* orthorhombic WAl2 (Cmcm), pressurized to 1.5 GPa: DFT (PBEsol) wavenumber of the lowest-lying optical phonon at the Brillouin zone centre (negative if imaginary) 125.8 1/cm
* rhombohedral AsGa3N4 (R3m): DFT (PBEsol) mean density of states in a window of roughly ±0.2 eV centred on E_F 0.458 states/eV per atom
* monoclinic Pb2SSe (C2/m), ε_biax = -2% in the (001) plane: HSE12s atomic volume 27.1 A^3/atom
* orthorhombic Pd3Cu2Ge (Cmmm): AM05 atomic volume 13.4 A^3/atom
* La2Co2SnSi (P4mm): r2SCAN meta-GGA mean density of states in a window of roughly ±0.2 eV centred on E_F 0.555 states/eV per atom, spin polarization near the Fermi level -23.39 %, max. atomic spin moment m_s 1.493 Bohr magnetons
* tetragonal In3P2Sb (I-4m2), pressurized to 1 GPa: r2SCAN meta-GGA wavenumber of the lowest-lying optical phonon at the Brillouin zone centre (negative if imaginary) 45.02 1/cm, mean phonon thermal conductivity κ_ph at a temperature of 300 K 15.53 W m-1 K-1, lattice thermal conductivity κ_⊥ (normal to c) at 300 K 17.89 W m-1 K-1, κ_l,avg (300 K, no isotope scattering) 15.61 W m-1 K-1
* La6Sb3Se2S (C2/m): MACE-MPA-0 (machine-learned potential) S-wave velocity of the polycrystalline material 2.347 km/s, Debye characteristic temperature from elastic data 246.2 K
* CrAu2 (P63/mmc): DFT-LDA (remark: not the ground state; doubtful) formation energy from the elements 0.37 eV/atom